| Formula | Symmetry | System | Functional | Result |
|---|---|---|---|---|
| Li<sub>2</sub>CaMgBr<sub>6</sub> | R3 | - | DFT (PBEsol) | density 3.661 g/cm³; mean distance to the nearest neighbour 2.670 Å; lattice constant a 6.825 Å; lattice constant c 18.81 Å; mean distance from the Br site to its 4 nearest neighbours 2.750 Å |
| CrCo3Sb4 | P-3m1 | spins up-up-down | DFT (LDA) | net magnetic moment 0.14 μB per atom |
| Co<sub>4</sub>Ga<sub>3</sub>Ge | R-3m | - | hybrid DFT (HSE06) | calculated band gap 0.00 eV |
| arsenic trichloride | R-3 | at a pressure of 6 GPa | MACE-MPA-0+D3(BJ) (machine-learned potential) | volume 21.6 Å³ per atom |